Within hybrid DFT (HSE06), RbAgH3 [I4/mmm] (on the lattice of KAgH3) (remark: without LO-TO splitting) is found to have a maximum zone-center phonon frequency (no LO-TO splitting) of 1675 cm^-1.
Within PET-OMat-S (machine-learned potential), La2Ni2GeSi [P-6m2] (remark: without LO-TO splitting) is found to have a maximum zone-center phonon frequency (no LO-TO splitting) of 294 cm^-1.